Computed values

| compound | space group | case | method | remark | defect formation enthalpy ΔH_f [eV] |
|---|---|---|---|---|---|
| Y-Au-In compound Y4Au5In | P4/mmm, no. 123 | neutral Y-on-Au antisite (next to 6 Au and 8 Y), 40 atoms per supercell, pure elements as reference | r2SCAN | - | 2.9 |
| Sn2Ge2SSe7 | P3m1 | neutral Ge-on-Se antisite (site 1 of 7), 36-atom cell, from the pure elements | PBEsol+D3(BJ) | doubtful: it includes the strain energy of another functional's geometry | 0.4 |
| Mg3Al13 | Amm2 | neutral Al vacancy (site 7 of 7), 32-atom cell, Mg-rich | PBEsol | - | 0.9 |
| Sr-Zn-Sn compound Sr2Zn6Sn3 | P31m, no. 157 | neutral Sn vacancy, 33 atoms per supercell, pure elements as reference | PBEsol | - | 1.1 |
| Cd3Zn2SeTe4 | R3m | neutral Zn vacancy (site 1 of 2), 40-atom cell, from the pure elements | MACE-MPA-0 (machine-learned potential) | - | 1.5 |
| strontium zinc antimonide (SrZnSb2) | I4/mmm, no. 139 | neutral Sr vacancy, 40 atoms per supercell, pure elements as reference | r2SCAN | doubtful | 3.4 |
| barium bismuth phosphide (Ba4BiP) | P4/mmm, no. 123 | neutral Bi-on-Ba antisite, 24 atoms per supercell, pure elements as reference | HSE06 | doubtful: it includes the strain energy of another functional's geometry | 0.0 |
| InSb5Te9 | P1 | neutral Sb interstitial, 30-atom cell, from the pure elements | r²SCAN+D3(BJ)-ATM+SOC | doubtful: it includes the strain energy of another functional's geometry | 2.0 |
| scandium thiophosphate | - | neutral S vacancy (site 4 of 4) in a sheet, 36 atoms per supercell, pure elements as reference | r2SCAN | - | 1.6 |
| Y8CN3 | R-3m | neutral C vacancy, 48-atom cell, from the pure elements | LDA | doubtful: it includes the strain energy of another functional's geometry | 1.8 |
| CaLa3Te4 | P63/mmc | neutral La vacancy (site 2 of 2), 64-atom cell, from the pure elements | PBEsol | - | 1.9 |
| Cd4Zn2S3Te3 | P1, no. 1 | neutral Cd vacancy (site 3 of 4), 24 atoms per supercell, pure elements as reference | PBEsol | - | 2.6 |
| LiTcF6 | Fm-3m | neutral Li-on-Tc antisite, 32-atom cell, from the pure elements | r2SCAN | - | 8.9 |
| Y6Te3Se2 | C2/m, no. 12 | neutral Se vacancy, 33 atoms per supercell, pure elements as reference | r2SCAN | - | 4.6 |
| Ag4Zn3 | Cmmm | neutral Ag vacancy (15-fold site), 28-atom cell, Zn-rich | OFR2 | doubtful: it includes the strain energy of another functional's geometry | 0.8 |
| SrCa2Zn2Ga2 | R-3m | neutral Ga interstitial, 28-atom cell, from the pure elements | vdW-DF3-opt2 | doubtful: it includes the strain energy of another functional's geometry | -0.4 |